Simulation summary

Within LC-ωPBE-D3(BJ)/SMD//B3LYP-D4, the aqueous cleavage of the Ga-O bond of Ga(OH)2(H2O)-OSn(OH)3 (a cluster model of an oxide of In, Ga, Zn or Sn, such as IGZO or ITO) by H2O2 (keeping its O-O bond) (1 M etchant, 3 more waters treated explicitly, bond from the metal to the incoming group forms first) (remark: this method missed its lab check; includes the metal's uptake of water; the metal may hold too few waters; forms with a further bridge, which can be much lower, were left out) is found to have a G(reactant complex) − G(separated reactants) at 25 °C of -48.6 kJ/mol, a relative Gibbs energy of TS1 (Ga-O bond forming and H transfer, 25 °C, separated reactants taken as zero) of -9.5 kJ/mol, a relative free energy of the pre-cleavage intermediate carrying a new non-aqua ligand on the metal (25 °C, sum of isolated reactants set to zero) of -53.5 kJ/mol, a ΔG of TS2 vs. separated reactants (Ga–O cleavage, 25 °C) of 6.8 kJ/mol and a free energy of the product complex with respect to the isolated reactants at 25 °C of -21.5 kJ/mol.

GaEt3 adsorbed on hydroxylated β-Ga2O3(010), with 5.8 terminal OH and 5.8 bridging OH per nm² (associative (non-dissociative) adsorption at 0.73 nm⁻²) was studied in r²SCAN+rVV10, where its deformation energy of the substrate equals 0.17 eV, its distortion energy of the adsorbate, E_dist,ads equals 0.20 eV, its interaction energy between the deformed adsorbate and the deformed surface equals -1.70 eV and its E_ads,nl (nonlocal dispersion part of the adsorption energy) equals -0.61 eV.

A Ga atom (neighbours O at 1.82, 1.87 and 1.91 Å; H at 1.57 Å; nearest metal In at 2.91 Å; 1.57 Å from the defect) at interstitial H (charge -1; as H on metal; nearest metals Ga at 1.6 Å, In at 2.1 Å, In at 2.7 Å, Zn at 3.3 Å and In at 3.4 Å) in amorphous InGaZnO4 was studied in LAK on r²SCAN geometries (remark: such values missed their lab check; a learned potential made the glass; usually not the lowest form at this charge), where its nuclear quadrupole coupling constant C_Q of ⁷¹Ga equals 21.7 MHz and its quadrupolar asymmetry parameter η_Q equals 0.54.

Within r²SCAN+rVV10, the etch step (*Si)2(*SiCl)Si• + Br2(g) → (*Si)2(*SiCl)SiBr + Br(g) (the dangling bond taking Br from Br2) on (2×1)-reconstructed Si(100) carrying one Cl on every dimer atom (in-plane supercell area: 1.18 nm2) (remark: this method missed its lab check on barriers; no saddle was found; semilocal DFT tends to lower or remove radicals' barriers) is found to have an activation energy from the initial state of 0.00 eV and an overall barrier including desorption (largest rise from any state to a later one) of 0.35 eV.

gaseous ZnMe(NHtBu) (name: (tert-butylamido)(methyl)zinc) was studied in r²SCAN-D4//ωB97X-D3(BJ) (remark: not checked against measurements), where its vertical IE equals 7.64 eV and its adiabatic IP equals 7.45 eV.

Within transition-state theory on ωB97M-V//r²SCAN+rVV10, the reaction OH* + FC6H4NH2 → C6H5FN* + H2O on amorphous HfO2 with 6.7 OH/nm² (1.19 nm² surface unit cell, gas-phase pressure of 10 Pa) (remark: r2SCAN+rVV10 missed its lab check on sticking probabilities; a lower path may exist; one patch of a glass that a learned potential made) is found to have a log10 of the net rate per site in s⁻¹ at 150 °C, ignoring competing reactions of -5.0, a log10 of the net rate per site in s⁻¹ at 250 °C, ignoring competing reactions of -1.5, a log10 of the net rate per site in s⁻¹ at 350 °C, ignoring competing reactions of -0.7 and a log10 of the net rate per site in s⁻¹ at 450 °C, ignoring competing reactions of -0.2.

Ge substituting for Al at the (112) antiphase boundary in cubic RuAl (Pm-3m) (R = 1/2[11-1], after in-plane sliding away from the ideal structure) was studied in PBEsol on r²SCAN geometries (remark: not checked against measurements), where its segregation energy at the site closest to the fault plane (negative = bound) equals 0.117 eV.

Within CCSD(T) with measured sublimation enthalpies and rev-vdW-DF2's formation energy of the solid, the gas-to-solid reaction forming one MoSi2(s) from MoCl4(g) and 4 SiH4(g), with 2 SiCl2(g) and 8 H2(g) as by-products is found to have a heat of reaction at 298 K (ΔH) of -2.68 eV.

Within r²SCAN+rVV10, Al,Ga-codoped t-ZrO2 (P42/nmc) with 3.12% Al and 3.12% Ga on the cation sublattice and 1.56% of O sites vacant for charge compensation (stress-free, Zr30AlGaO63 SQS supercell, one configuration) (remark: this method missed its lab check) is found to have a mean static dielectric constant at fixed strain of 41.6, a smallest principal component of the clamped static dielectric tensor of 19.2, an intermediate principal static dielectric constant at constant strain of 47.2 and a maximum principal value of the clamped static dielectric tensor (constant strain) of 58.4.

monoclinic (P21/c) ZrO2 with La on 3.12% of the cation sites and Nb on 3.12% of the cation sites (stress-free, one quasi-random Zr30LaNbO64 cell) was studied in r²SCAN+rVV10, where its effective coordination number of oxygen equals 3.4 and its d_mean(O), bond length equals 2.143 Å.

Within PBEsol on r²SCAN geometries, an interstitial magnesium atom (Mg(i)) in cubic CoSi2 (Fm-3m) (remark: not checked against measurements) is found to have an E_sol(Mg) vs. bulk Mg of 1.39 eV.

Within transition-state theory on optB88-vdW//r²SCAN+rVV10, the reaction HfCl4 → HfCl3* + Cl* at a full inhibitor layer of aniline (bound by aniline → C6H6N* + ½ H2; 3.9 per nm²) on clean Cu(100) (1.01 nm² surface unit cell, gas-phase pressure of 10 Pa) (remark: not checked against measurements; the inhibitors move aside, over an unknown barrier; the product can fall back, so it assumes a further step that takes 1 s; the top may be a constrained point on the way into the layer; with estimated vibrations) is found to have a log10 of the net rate per site in s⁻¹ at 150 °C, ignoring competing reactions of -5.4, a log10 of the net rate per site in s⁻¹ at 250 °C, ignoring competing reactions of -6.7 and a log10 of the net rate per site in s⁻¹ at 350 °C, ignoring competing reactions of -7.5.

Nitrogen-site arsenic (As(N)) in wurtzite GaN (total magnetic moment 1 μB for q = +1 and 0 μB for q = 0) was studied in HSE06 (remark: such barriers missed their lab check, and real ones can be far lower), where its electron capture barrier E_b (classical, CCD, initial charge state q = +1) equals 2.08 eV, its classical barrier for hole capture at charge state 0 (configuration-coordinate diagram) equals 0.00 eV and its Marcus barrier for valence-band hole capture by the 0 charge state equals 0.00 eV.

Within transition-state theory on optB88-vdW//r²SCAN+rVV10, the reaction Hacac → C5H7O2* + H* (by C-H scission; Hacac = acetylacetone (enol)) on clean Ru(0001) (1.01 nm² surface unit cell, gas-phase pressure of 10 Pa) (remark: r2SCAN+rVV10 missed its lab check on sticking probabilities) is found to have a log10 of the first-order rate constant for reaction of the adsorbed species, in s⁻¹, at 250 °C of 12.9, a lg(k_rev/s⁻¹), T = 250 °C of 5.4 and a log10 of the reactive uptake coefficient at 250 °C of 0.0.

Within B2GP-PLYP-D3(BJ)//ωB97X-D3(BJ), the gas-phase dissociative ionization e⁻ + H3PO4 → HOPO2OH⁺ + H + 2 e⁻ (parent molecule: phosphoric acid) (remark: not checked against measurements) is found to have a thermodynamic threshold (T = 0 K) of 15.41 eV.

Ti–N bond cleavage in Ti(OH)3-NHTi(OH)3 (a cluster model of an oxidized titanium nitride surface) by HBr in aqueous solution (extra explicit H2O: 3, etchant: 1 mol/L, preassociated, pathway: metal binds incoming ligand first) was studied in ωB97M-V/SMD//B3LYP-D4 (remark: this method missed its lab check; includes the metal's uptake of water; the metal may hold too few waters; forms with a further bridge, which can be much lower, were left out), where its G(reactant complex) − G(separated reactants) at 25 °C equals -52.2 kJ/mol, its relative free energy of the pre-cleavage intermediate carrying a new non-aqua ligand on the metal (25 °C, sum of isolated reactants set to zero) equals -37.5 kJ/mol, its ΔG of TS2 vs. separated reactants (Ti–N cleavage, 25 °C) equals -17.5 kJ/mol and its free energy of the product complex with respect to the isolated reactants at 25 °C equals -74.5 kJ/mol.